HSE gives CuSbS (Pnma) a calculated band gap E$_{g}$ of 0.71 eV. HSE gives Pb4(CO3)Br6·H2O (P21/m) a calculated band gap E$_{g}$ of 3.89 eV. r²SCAN predicts that CrGa$_{4}$ (Im$\bar{3}$m) has a calculated band gap E$_{g}$ of 0.00 eV. HSE gives TlBF$_{4}$ (Pnma) a calculated band gap E$_{g}$ of 6.77 eV.